First-principles data

When orthorhombic Au7 Ge4 Sr3 (Imm2) is calculated with r2SCAN, the mean Bader charge (Sr) is 1.43 e, the mean Bader charge (Au) is -0.59 e and the mean Bader charge (Ge) is -0.04 e. We ran r2SCAN on rhombohedral Ba3 Ca1 Pt8 (R3m) and found that its mean Bader charge (Ba) is 1.23 e, its mean Bader charge (Ca) is 1.44 e and its mean Bader charge (Pt) is -0.64 e. We ran r2SCAN on orthorhombic Ga5 Sc6 Zn1 (Cmmm) and found that its mean Bader charge (Sc) is 1.38 e, its mean Bader charge (Zn) is -1.09 e and its mean Bader charge (Ga) is -1.44 e. When Cs3Hg2NiF9 (P-3m1) is calculated with r²SCAN+U, the mean Bader charge (Cs) is 0.92 e, the mean Bader charge (Hg) is 1.31 e, the mean Bader charge (Ni) is 1.50 e and the mean Bader charge (F) is -0.77 e.